Ni at the Σ19 (116)[1-10] symmetric tilt grain boundary in bcc Mo, most stable site, one solute atom per 0.61 nm² by DFT (r2SCAN) → shortest Ni-Mo distance from the solute 2.47 Å, Bader charge of the Ni solute -0.76 e, Voronoi volume of the Ni solute 13.6 Å³